First-principles data

crystal & case & method & Hf-O Wiberg bond order (bond to the leaving group) & intrinsic atomic orbital (IAO) charge on the Hf center [e] & q$_{IAO}$(leaving O) [e] \\
\hline
intermediate in the aqueous cleavage of the Hf-O bond of Hf(OH)3-OHf(OH)3 (a cluster model of HfO2) by NH2OH (by its O) & 3 further explicit waters, etchant at 1 mol/L, a path on which the metal first binds the new group; at this point: with the bond whole and a new group other than water on the metal & ωB97M-V/SMD//B3LYP-D4 & 0.47 & 1.71 & -0.83 \\